Compound  Space group  Case  Theory  Remark  Result
TaNbAu2  P4/mmm, tetragonal  -  GGA-PBEsol  doubtful  DOS near EF (about ±0.2 eV) 0.754 states/eV per atom; Fermi velocity averaged over the Fermi surface 4.397 10⁵ m/s
ScInS2  P63/mmc, hexagonal  -1.5% (0001) biaxial strain  HSE  -  lattice parameter a 3.682 angstrom; c lattice constant 15.05 angstrom; ρ_calc 4.210 g/cm3; ⟨dNN⟩ 2.716 angstrom; d_min(S–first shell) 2.575 angstrom; longest S–neighbour distance in the first coordination sphere 2.575 angstrom